Calculated properties

[CuI]3 + O$_{2}$ + H$_{2}$ thermal ALD of Cu on an Cu(111) substrate, reactants dosed in the order listed, doses: 10 Pa for 2 s then 100 Pa for 10 s then 100 Pa for 10 s, with 5 s purges; a mean-field microkinetic model on RPBE//rev-vdW-DF2 (worse than guessing on published processes) (remark: this model missed its lab check; growth may be false or begin too cold, as the functionals may put it too far downhill; saturation is unsure, as dense layers rebuild the surface; unlimited, CVD-like growth from an endless supply of gas); net Cu GPC at 300 °C 0.19 atoms/nm²; net Cu GPC at 400 °C 8.6 atoms/nm²